Simulation summary

We ran r²SCAN on barium nickel tetrafluoride (space group Cmc2₁, #36) and found that its volumetric mass density is 5.21 g/cc, its energy relative to competing phases is 1 meV atom⁻¹ and its E_coh per atom is 4.94 eV atom⁻¹.